HSE run on ScV₂B₆ (P6/mmm), P6/mmm ordering, 42% unlike pairs (remark: doubtful: it includes the strain energy of another functional's geometry) finished: ΔE relative to the P6/mmm ordered structure (50% unlike pairs) = -18.75 meV/atom